DFT results

Task: estimate the r2SCAN+rVV10 result for the reaction HCl(g) → Cl(surface) + 1/2 H2(g) on Cl-covered Cu(100) at a coverage of 1.0 Cl atoms/nm², starting from the clean surface (1.01 nm² surface cell) (remark: this method missed its lab check).
Answer: mean reaction energy between zero coverage and this coverage -1.52 eV